Simulation summary

compound; symmetry; theory; remark; result
TiV2Rh; F-43m; r2SCAN meta-GGA; -; "mean Bader basin volume V_Bader of Ti 10.0 Å³; mean Bader basin volume V_Bader of V 12.3 Å³; mean Bader basin volume V_Bader of Rh 22.0 Å³"
Ba3(BO3)Br3; P-1; r2SCAN+rVV10; -; effective hole mass at 12 degrees from the direction perpendicular to the a–c plane 23 m₀
C13H21NO3; P2_1; HSE06 hybrid DFT; -; theoretical band gap 4.84 eV
VMnRuGa; F-43m; r2SCAN meta-GGA; -; "volume dependence of the magnetic moment, ∂ln m/∂ln V 2.10; bulk modulus B 162 GPa"
LaAuGa; Pnma; r2SCAN meta-GGA; -; "reflectivity for light of wavelength 450 nm 49 %; reflectivity for light of wavelength 550 nm 54 %; reflectivity for light of wavelength 633 nm 52 %; reflectivity for light of wavelength 650 nm 52 %"
Ba2Pt2Cu; Immm; r2SCAN meta-GGA; -; cell volume per atom 25.1 Å³/atom
CaLaMnCrO6; Pc; r2SCAN meta-GGA; -; "mean atomic spin moment of manganese including its induced spin density 2.87 μ_B; mean atomic spin moment of chromium including its induced spin density 2.88 μ_B"
Mg2Pd5Sn; Pbam; r2SCAN meta-GGA; -; "interband ε2 at 0.5 eV 23; interband ε2 at 0.75 eV 47; interband ε2 at 1 eV 59; interband ε2 at 1.25 eV 52; interband ε2 at 1.5 eV 38; interband ε2 at 2 eV 19"
C17H14O4; P-1; r2SCAN+rVV10; -; E_f -0.17 eV/atom
Y8PtGa2; C2/m; r2SCAN meta-GGA; -; Fermi-level density of states g(EF) in the presence of SOC 0.72 per eV per atom
Ba2SbAt; R-3m; r2SCAN+rVV10 shifted to the HSE06 gap; -; "ordinary refractive index at 589 nm 3.02; c-axis refractive index at 589 nm 2.93"
Cs2Ag2PdBr6; C2/m; r2SCAN+rVV10; -; "zz component of the Cs electric-field-gradient tensor in its principal axis system -4.02 ×10²¹ V/m²; electric field gradient asymmetry η at the cesium nucleus 0.98; unsigned quadrupole coupling constant (QCC) of Cs 0.334 MHz; highest NQR transition frequency for Cs 0.064 MHz; zz component of the Ag electric-field-gradient tensor in its principal axis system 13.3 ×10²¹ V/m²; electric field gradient asymmetry η at the silver nucleus 0.60"
FrPa2F11; Ibam; r2SCAN meta-GGA; -; cell volume per atom 24.3 Å³/atom
ordered Ba1.5Sr1.5Ag2; Amm2; r2SCAN meta-GGA; -; "plasma frequency ωp 2.03 eV; rms band velocity at the Fermi level 2.88 ×10⁵ m/s; figure of merit ρ0λ 36.6 ×10⁻¹⁶ Ω m²; min. plasma freq. 1.85 eV; max. plasma freq. 2.12 eV; resistivity–mean free path product along the best axis 32.9 ×10⁻¹⁶ Ω m²"
HfTi5; Immm; r2SCAN meta-GGA; -; compression modulus 104 GPa
Pt3Ge4; C2/m; r2SCAN meta-GGA; -; "partial DOS of Pt 5d states at EF per eV and Pt atom 0.18; partial DOS of Ge 4s states at EF per eV and Ge atom 0.041; partial DOS of Ge 4p states at EF per eV and Ge atom 0.30"
Zr4AgAuN2; Amm2; r2SCAN meta-GGA; metallic, and in good metals electrons carry most of the heat; "ratio of bulk to shear moduli (K/G) 2.13; longitudinal sound velocity 5.45 km s⁻¹; transverse sound velocity 2.93 km s⁻¹; average acoustic velocity 3.27 km s⁻¹; Debye temperature θD 386 K; κL,min 0.99 W/m·K"
MgAl7; Fm-3m; r2SCAN meta-GGA; -; zz component of the Mg electric-field-gradient tensor in its principal axis system 0.00 ×10²¹ V/m²
AmS2Cl2; C2/m; r2SCAN+rVV10; -; "stiffness matrix element C44 6.1 GPa; stiffness matrix element C55 2.6 GPa; stiffness matrix element C66 12.7 GPa; stiffness matrix element C15 2.1 GPa; stiffness matrix element C25 0.5 GPa; stiffness matrix element C35 -0.2 GPa"
Cs6CrAs4; P6_3mc; r2SCAN+rVV10; -; "zz component of the Cr electric-field-gradient tensor in its principal axis system 0.57 ×10²¹ V/m²; electric field gradient asymmetry η at the chromium nucleus 0.00; unsigned quadrupole coupling constant (QCC) of Cr 2.07 MHz; highest NQR transition frequency for Cr 1.03 MHz"
C22H24N4O8; P-1; r2SCAN+rVV10; -; "first-neighbor distance r(H–N) 1.03 angstrom; first-neighbor distance r(C–H) 1.08 angstrom; first-neighbor distance r(C–O) 1.22 angstrom; minimum C–C interatomic distance 1.38 angstrom; first-neighbor distance r(C–N) 1.39 angstrom"
Rb2ZnSi2O6; C222_1; r2SCAN meta-GGA; -; valence-band separation Ev1 − Ev2 0.00 eV
YPtSi3; P2/m; r2SCAN meta-GGA; -; E_f -0.82 eV/atom
ZnTi4N3; P6_3/mmc; r2SCAN meta-GGA; -; "hyperbolic window width 0.00 eV; average interband dielectric loss factor ε″ over the 800–2500 nm band 43"
MnRh2Al3; P4/mmm; r2SCAN meta-GGA; -; "average partial charge on manganese by Bader partitioning -0.67 e; average partial charge on rhodium by Bader partitioning -2.20 e; average partial charge on aluminum by Bader partitioning 1.69 e"
KEuP4O12; P2_1; r2SCAN shifted to the HSE06 gap; -; "long-wavelength refractive index 1.59; high-frequency dielectric constant 2.53; RI at 589 nm 1.61; optical birefringence (λ → ∞) 0.015; birefringence at a wavelength of 589 nm 0.020; Abbe number Vd 29"
LuTiGe; P4/nmm; r2SCAN meta-GGA; -; "Lu 5d electron count per atom (filled states) 2.1; DOS-weighted average of E − EF over occupied Lu 5d states -2.29 eV; Lu 4f electron count per atom (filled states) 14; DOS-weighted average of E − EF over occupied Lu 4f states -4.83 eV; Ti 3d electron count per atom (filled states) 2.9; DOS-weighted average of E − EF over occupied Ti 3d states -1.46 eV"
Sr2InBiN; P4/mmm; r2SCAN+rVV10; -; "color coordinate L* 77; a* (CIELAB colour) 2; yellowness (b*) 1; colour coordinate C* (CIELAB) 2"
HfAu6Zn; C2/m; r2SCAN meta-GGA; -; "interband ε2 at 3 eV 15; interband ε2 at 5 eV 6.9"
Cs2HgO2; I4/mmm; r2SCAN+rVV10; -; compression modulus 28 GPa
YFeCoB2; I-4m2; r2SCAN meta-GGA; -; "plasma frequency ωp 2.43 eV; rms band velocity at the Fermi level 3.67 ×10⁵ m/s; figure of merit ρ0λ 31.7 ×10⁻¹⁶ Ω m²; min. plasma freq. 1.89 eV; max. plasma freq. 2.65 eV; resistivity–mean free path product along the best axis 27.2 ×10⁻¹⁶ Ω m²"
SrErNpO6; P-31c; r2SCAN meta-GGA; 4f levels left out; "distance to the convex hull 96 meV/atom; mass per unit volume 6.77 g/cm3"